Compound	System	Functional	F–Si bond length at the defect (64-site supercell, single k-point) [Å]	Mean S–Si distance over 3 neighbors of the defect S atom in a 64-site cell with one k-point [Å]
diamond cubic silicon	complex of F in an interstitial position and substitutional S, charge +1, C1 symmetry	RPBE at r2SCAN's lattice	1.641	2.310